Calculated properties

Crystal	Space group	Theory	K0 [GPa]
InB3P2As2	Amm2	r²SCAN	106
SrCdSSe	R3m	PET-OMat-S+D3(BJ) (machine-learned potential)	58
TiIr5P	P4/mmm	HSE	323
Ba2Mg3In	R-3m	SevenNet-0 (machine-learned potential)	24